Calculated properties

At the optB88-vdW//rev-vdW-DF2 level, HCO(ads) on CO-precovered Rh(111) with a CO areal density of 6.0 × 10^14 cm⁻² (surface cell area 1.01 nm²) (remark: the same calculation in rev-vdW-DF2 missed its lab check on clean surfaces) shows a reaction energy to form it from the gases CH4, H2O and H2 of 1.15 eV.
At the rev-vdW-DF2 level, Ta(NH2)I3/ε-TaN(10-11) (N-terminated surface) (remark: this method missed its lab check; some starts fell apart, so it may be short-lived) shows a formation energy (reference phases: Ta(s), HI(g), NH3(g), H2(g)) of -7.55 eV.
According to RPBE//rev-vdW-DF2, H atom adsorbed on the Mo(110) surface (remark: the same calculation in rev-vdW-DF2 missed its lab check) has a formation energy relative to H2(g) of -0.58 eV.
At the DFT-HSE06 level, interstitial O in non-crystalline InGaZnO4 (at a site where it rests at charge 0 as a peroxide ion, with O bonded to Ga at 1.95 Å, In at 2.29 Å, and O bonded to Ga at 1.90 Å, Zn at 1.97 Å, Fermi level at the conduction band minimum, against ½O2) (remark: a learned potential made the glass; not checked against measurements, and a related check on crystals missed; one site in one model) shows a formation energy at charge 0 of 0.92 eV and a formation energy at charge -2 of -0.75 eV.
At the DFT-HSE06 level, oxygen interstitial defect in amorphous In-Ga-Zn oxide of metal composition In:Ga:Zn = 2:3:1 (at a site where it rests at charge 0 as a peroxide ion, with O bonded to Ga at 2.06 Å, Ga at 2.24 Å, In at 2.28 Å, and O bonded to In at 2.19 Å, In at 2.45 Å, Fermi level at the conduction band minimum, against ½O2) (remark: a learned potential made the glass; not checked against measurements, and a related check on crystals missed; one site in one model) shows a formation energy at charge 0 of 0.29 eV and a formation energy at charge -2 of -1.04 eV.
At the r2SCAN+rVV10//rev-vdW-DF2 level, atomic N adsorbed on Ru(0001) precovered with 5.9 N per nm² (1.02 nm² cell) (remark: the same calculation in rev-vdW-DF2 missed its lab check on clean surfaces) shows a formation energy relative to NH3(g) and H2(g) of 0.79 eV and a ΔΔE_ads vs. clean surface (positive = weaker binding) of 1.17 eV.
According to HISS, O interstitial near the amorphous HfO2/amorphous SiO2 interface (distance to interface 2 = 0.3 Å, in a-HfO2, CN(O) = 2 at q = +2, CN(Hf) = 1 and CN(Si) = 1 at q = -2, EF - E_VBM(a-HfO2) = 0, μ referenced to O2 molecules) (remark: one site in one model; includes a wider rearrangement of the stack; not converged with the cell's size; its depth differs with its charge; not checked against measurements) has a formation energy of the defect with charge q = -2 of 4.88 eV.
At the r2SCAN+rVV10//rev-vdW-DF2 level, AlH(MeCp) adsorbed on Al/Sc-terminated Al3Sc(111) (remark: the same calculation in rev-vdW-DF2 missed its lab check) shows a formation energy E_f with respect to solid aluminum and gaseous CH4 and H2 of 5.82 eV.
According to RPBE//rev-vdW-DF2, cyclo[CH(SiH2)CHCHCHCH] adsorbed on Si/Ti-terminated C54-TiSi2(131) (axes a < b < c) (remark: the same calculation in rev-vdW-DF2 missed its lab check; an adsorbate has partly split; some starts fell apart, so it may be short-lived) has a reaction energy to form it from the gases SiH4, CH4 and H2 of 6.03 eV.
At the HSE06 (relaxed in HSE06) level, fluorine interstitial defect in amorphous In-Ga-Zn oxide of metal composition In:Ga:Zn = 1:1:2 (site occupied as fluoride at defect charge -1, F lying 2.10 Å from one Zn and 2.20 and 2.44 Å from two In cations, electron chemical potential at the CBM, ½F2 reference state) (remark: a learned potential made the glass; not checked against measurements; one site in one model) shows a formation energy at charge -1 of -3.40 eV.
At the RPBE//rev-vdW-DF2 level, adsorbed BH on W(110) (remark: the same calculation in rev-vdW-DF2 missed its lab check) shows a formation energy relative to BH3(g) and H2(g) of -1.70 eV.
At the HISS level, nitrogen substituting for oxygen in amorphous indium gallium oxide with In:Ga = 1:2 (n-type limit (EF at the CBM), chemical potentials set by ½N2 and ½O2, original first shell of the O site: Ga at 1.84 Å, In at 2.11 and 2.19 Å) (remark: a learned potential made the glass; not checked against measurements, and a related check on crystals missed; one site in one model; includes a lasting rearrangement of the glass) shows a formation energy at charge +1 of 5.91 eV.